{"compound": "Na2Al2SeS3", "space_group": "C2", "method": "r²SCAN", "conduction-band effective mass [m₀]": 0.29}
{"compound": "Al2BaO6Zr", "space_group": "R32", "system": "pressurized to 3 GPa", "method": "r²SCAN", "conduction-band effective mass [m₀]": 1.54}
{"compound": "IGZO", "space_group": "R3m", "system": "(11-20) in-plane biaxial strain of +3%, no out-of-plane cell relaxation", "lab value": "unstrained InGaZnO4 (amorphous): electron mass 0.34 m_e", "method": "r²SCAN", "conduction-band effective mass [m₀]": 0.20}
{"compound": "PbSnS2", "space_group": "Amm2", "system": "-1% biaxial strain in the (001) plane", "method": "r2SCAN+rVV10", "conduction-band effective mass [m₀]": 0.21}
{"compound": "In2GaAlP4", "space_group": "R3m", "system": "-1.6% biaxial strain in the (0001) plane", "method": "LDA", "conduction-band effective mass [m₀]": 0.11}
{"compound": "silver thioarsenate", "space_group": "Pmn21", "system": "pressurized to 0.5 GPa", "method": "GGA-PBEsol", "remark": "doubtful: the gap is so narrow that the bands may be inverted", "conduction-band effective mass [m₀]": 0.08}
{"compound": "Ag2Al2STe3", "space_group": "Pc", "system": "P1 ordering, 42% unlike pairs", "method": "GGA-PBEsol", "conduction-band effective mass [m₀]": 0.14}
{"compound": "O8S2Zr", "space_group": "C2/m", "method": "r²SCAN", "conduction-band effective mass [m₀]": 2.13}
{"compound": "Cd3Mg2Se3Te2", "space_group": "R3m", "system": "under biaxial strain of -1.5% in the (10-10) plane", "method": "r²SCAN", "conduction-band effective mass [m₀]": 0.13}
{"compound": "As3Na2Pb4Rb2Sb", "space_group": "Cm", "method": "r²SCAN", "remark": "doubtful", "conduction-band effective mass [m₀]": 0.27}
{"compound": "C4H8N2O4", "space_group": "C2/m", "system": "+3.6% shear, axes [100] and [010]", "method": "rVV10", "remark": "doubtful", "conduction-band effective mass [m₀]": 1.82}
{"compound": "BeCd3Te3S", "space_group": "R3m", "method": "HISS+SOC", "conduction-band effective mass [m₀]": 0.16}
{"compound": "AgCuO3Sb", "space_group": "Pc", "system": "pressurized to 5 GPa", "method": "r²SCAN", "conduction-band effective mass [m₀]": 1.92}
{"compound": "C18H12Br4", "space_group": "P-1", "system": "+2.4% biaxial strain in the (001) plane, other dimensions held", "method": "rVV10", "remark": "doubtful", "conduction-band effective mass [m₀]": 0.68}
{"compound": "Cl2O2Sn2Zn", "space_group": "C2/m", "method": "r²SCAN", "conduction-band effective mass [m₀]": 0.49}
{"compound": "Ge4N8SiSn", "space_group": "Pm", "method": "mBJ", "conduction-band effective mass [m₀]": 0.32}
{"compound": "AuCl4K5", "space_group": "C2/m", "method": "WC", "remark": "doubtful", "conduction-band effective mass [m₀]": 0.59}
{"compound": "AuCl3", "space_group": "P21/c", "system": "at 2 GPa", "method": "rev-vdW-DF2", "conduction-band effective mass [m₀]": 1.69}
{"compound": "CoNbSi", "space_group": "F-43m", "method": "GGA-PBEsol", "conduction-band effective mass [m₀]": 0.21}
{"compound": "LiBa2CuSb2", "space_group": "P-6m2", "method": "GGA-PBEsol", "remark": "doubtful: the gap is so narrow that the bands may be inverted", "conduction-band effective mass [m₀]": 0.31}
{"compound": "Pb5S3SnTe3", "space_group": "Cm", "method": "GGA-PBEsol", "remark": "doubtful: the gap is so narrow that the bands may be inverted", "conduction-band effective mass [m₀]": 0.35}
{"compound": "Ge5N8Si", "space_group": "Pm", "system": "+3.6% shear, axes [001] and [010]", "method": "mBJ", "conduction-band effective mass [m₀]": 0.33}
{"compound": "Pb2Se3TeZn2", "space_group": "C2", "method": "r²SCAN", "conduction-band effective mass [m₀]": 0.45}
{"compound": "GeLi2Se3", "space_group": "Imm2", "method": "AM05", "remark": "doubtful", "conduction-band effective mass [m₀]": 0.24}
{"compound": "YAlGaN3", "space_group": "Imm2", "method": "GGA-PBEsol", "conduction-band effective mass [m₀]": 0.20}
{"compound": "Ni2PdPtSi4Ti4", "space_group": "Pm", "system": "using the Hf4PdPtNi2Si4 cell parameters", "method": "r²SCAN", "conduction-band effective mass [m₀]": 1.39}
{"compound": "As2BaNa4", "space_group": "R-3m", "method": "r²SCAN", "conduction-band effective mass [m₀]": 0.13}
{"compound": "AlBGa3P5", "space_group": "R3m", "method": "BEEF-vdW", "conduction-band effective mass [m₀]": 0.21}
{"compound": "Bi4Cs4HgRb4Zn", "space_group": "C2/m", "method": "r²SCAN", "conduction-band effective mass [m₀]": 0.25}
{"compound": "Ga2MgN4Sn", "space_group": "Pmm2", "method": "r²SCAN", "conduction-band effective mass [m₀]": 0.14}
{"compound": "CaN2O8Ti", "space_group": "P-3", "method": "HSE06", "remark": "doubtful", "conduction-band effective mass [m₀]": 6.66}
{"compound": "HfN8Sn5", "space_group": "R-3m", "method": "AK13", "conduction-band effective mass [m₀]": 0.16}